First-principles data

formula	case	theory	shortest Nb-Mo distance from the solute [Å]	Bader charge of the niobium solute [e]	atomic volume of the Nb solute (Voronoi) [Å^3]
Nb impurity at the Sigma 3 (112) symmetric tilt boundary about [1-10] in bcc Mo	most energetically favourable site, 1 impurity atom per 0.73 nm²	r2SCAN	2.75	0.69	16.6